First-principles data

| Formula | Symmetry | Method | Result |
|---|---|---|---|
| MnPd5 | P-62m | r2SCAN meta-GGA | atomic volume 15.0 Å3/atom |
| Hf4ZrN5 | R-3m | r2SCAN meta-GGA | K0 277 GPa |
| YCr(BO3)2 | R-3 | r2SCAN meta-GGA | shear elastic modulus 78 GPa; Young's modulus (Y) 204 GPa |
| CrAu5 | Cmmm | r²SCAN+rVV10 | maximum local magnetic moment 3.80 μB; magnetisation μ0M 0.00 T; Fermi-level spin polarization magnitude 0.00 %; magnetic energy difference ΔE = E_other − EFM (lowest-energy other order) -26 meV per magnetic atom |